{"compound": "oxygen vacancy (V_O) close to the interface between amorphous Al2O3 and amorphous SiO2", "system": "3.1 Å from interface 1 in a-SiO2, coordinated by 2 Si", "method": "TASK", "remark": "one site in one model; a metastable level in HSE06; includes a wider rearrangement of the stack; the same calculation in HSE06 missed its lab check", "(+2/+1) charge transition level above the VBM of amorphous Al2O3 [eV]": 1.99, "(+1/0) charge transition level above the VBM of amorphous Al2O3 [eV]": 0.59}